Ra4PoI5 (Immm); r²SCAN+rVV10; D(E_F): 0.35 per eV per atom
V3CoNi4 intermetallic (I4/mmm, no. 139); r2SCAN; D(E_F): 0.63 per eV per atom
Zr4Cu2C (zirconium copper carbide) (Fd-3m, no. 227); r2SCAN; D(E_F): 0.65 per eV per atom
CaAg11Al intermetallic (C2/m, no. 12); r2SCAN; D(E_F): 0.29 per eV per atom
HfRh4Zn2Ge (hafnium rhodium zinc germanide) (P4/mmm, no. 123); r2SCAN; D(E_F): 0.20 per eV per atom
Ca2NiPd3 intermetallic (R-3m, no. 166); r2SCAN; D(E_F): 0.61 per eV per atom
Ba3Pb2SbO9 (P-1, no. 2); r2SCAN; D(E_F): 0.083 per eV per atom
CaYCu2 intermetallic (Amm2, no. 38); r2SCAN; D(E_F): 0.61 per eV per atom